Computed values

Task: estimate the rev-vdW-DF2//r2SCAN+rVV10 result for MoCl5 adsorbed on a full inhibitor layer of methanesulfonic acid (bound by MeSO3H + NH2* → CH3SO3* + NH3; 3.4 per nm²), less one molecule per cell, on non-crystalline Si3N4 with 4.3 surface NH2 and 4.3 surface NH per square nanometer (cell footprint 1.16 nm²) (remark: not checked against measurements; one patch of a glass that a learned potential made; the slab has a lower form).
Answer: non-dissociative adsorption energy (negative if bound) -0.91 eV